First-principles data

r²SCAN run on ZrVGe (I4/mmm), substitutional Hf on the vanadium site, on 1 of 10 sublattice sites finished: lattice constant a = 3.752 Å, lattice constant c = 14.64 Å, mean distance from the doped site to its 8 nearest neighbours = 2.757 Å, change in volume per atom = 1.775 %